[transition-state theory on HSE06-D3(BJ)//r2SCAN+rVV10] Ge(100)-(2×1), with one I on each dimer atom, etch step (*Ge)2(*GeI)GeI + HI(g) → (*Ge)(*GeI)GeI2 + *GeH (HI breaking the Ge-Ge back bond), 1.28 nm² cell (remark: r2SCAN+rVV10 missed its lab check on barriers; a higher saddle may lie on the way; a lower path may exist): common logarithm of the rate in s⁻¹ per empty site for crossing the barrier from the gas at 1 Torr and 25 °C = -32.4, common logarithm of the rate in s⁻¹ per empty site for crossing the barrier from the gas at 1 Torr and 250 °C = -17.3, common logarithm of the rate in s⁻¹ per empty site for crossing the barrier from the gas at 1 Torr and 600 °C = -9.0, log10 of the rate constant in s⁻¹ for reaction from the adsorbed state at 25 °C = -28.0, log10 of the rate constant in s⁻¹ for reaction from the adsorbed state at 250 °C = -11.0, log10 of the rate constant in s⁻¹ for reaction from the adsorbed state at 600 °C = -1.9